Computed values

[r2SCAN+D3(BJ)] C₂₀H₁₂I₂N₄O₄ (space group #9): formation energy per atom = -0.15 eV atom⁻¹
[r2SCAN] BaSi₂ (barium disilicide) (space group #191): formation energy per atom = -0.39 eV atom⁻¹ [experimental value: BaSi2 (Pnma): formation enthalpy = -36.6 kcal/mol (298 K)]
[r2SCAN+D3(BJ)] H5AsCl2 (space group Imm2): formation energy per atom = -0.25 eV atom⁻¹
[PBEsol] RhPtAl2 (space group P4/mmm): formation energy per atom = -1.03 eV atom⁻¹
[PET-OMat-S (machine-learned potential)] SrMgNiPdSi₂ (space group #11): formation energy per atom = -0.58 eV atom⁻¹
[MS-PBEl] Hf5Mo4Fe (space group P4/mmm) (remark: doubtful: it includes the strain energy of another functional's geometry): formation energy per atom = -0.03 eV atom⁻¹
[RPA@r2SCAN] CoSi₂ (cobalt disilicide) (space group #58): formation energy per atom = -0.07 eV atom⁻¹ [experimental value: CoSi2 (Fm-3m): formation enthalpy = -24.6 kcal/mol, or -0.356 eV/atom (298 K)]
[r2SCAN] CaZr2Pt3 (space group P4/mmm): formation energy per atom = -1.06 eV atom⁻¹
[r2SCAN] Ba3Au2P4 (space group C2/m): formation energy per atom = -0.94 eV atom⁻¹
[PBEsol] Ta₄NbMo₅ (space group #123): formation energy per atom = -0.18 eV atom⁻¹
[HSE06] HfPd₂Cu (space group #123) (remark: doubtful: it includes the strain energy of another functional's geometry): formation energy per atom = -0.58 eV atom⁻¹
[SevenNet-0 (machine-learned potential)] HfTi₂Zn₂Al₂ (space group #8), ordered Cm structure with 50% unlike-atom pairs: formation energy per atom = -0.34 eV atom⁻¹
[r2SCAN+D3(BJ)] ZrSeTe (space group #12): formation energy per atom = -1.32 eV atom⁻¹
[PET-OMat-S (machine-learned potential)] Pt₃AgCu₄ (space group #10): formation energy per atom = -0.09 eV atom⁻¹
[TM] Ca3Sc2ZrO9 (space group P-3m1) (remark: doubtful: it includes the strain energy of another functional's geometry): formation energy per atom = -2.91 eV atom⁻¹
[PBEsol] Cu6MgGe (space group Amm2): formation energy per atom = -0.03 eV atom⁻¹
[SOGGA] VAg₅ (space group #10) (remark: doubtful: it includes the strain energy of another functional's geometry): formation energy per atom = 0.24 eV atom⁻¹
[PBEsol] SrZrSeO6 (space group P312): formation energy per atom = -2.17 eV atom⁻¹
[HSE06] Be₃HgZn₃Se₇ (space group #160): formation energy per atom = -0.75 eV atom⁻¹
[PBEsol] HfNbZr₂Ti₄As₄ (space group #38): formation energy per atom = -0.95 eV atom⁻¹
[SevenNet-0 (machine-learned potential)] TaMo4Ni (space group P3m1) (remark: doubtful: it relaxed to a cell whose proportions differ from the given one's by over 8%): formation energy per atom = 0.02 eV atom⁻¹
[r2SCAN] AlWTiHf₂N₅ (space group #44) (remark: doubtful: it includes the strain energy of another functional's geometry): formation energy per atom = -1.40 eV atom⁻¹
[PET-MAD-S 1.6 (machine-learned potential)] Y₂SbTe (space group #227): formation energy per atom = -1.52 eV atom⁻¹
[r2SCAN] Mn₃Co₃Pt₂Ni₂ (space group #99) (remark: doubtful: it includes the strain energy of another functional's geometry): formation energy per atom = -0.12 eV atom⁻¹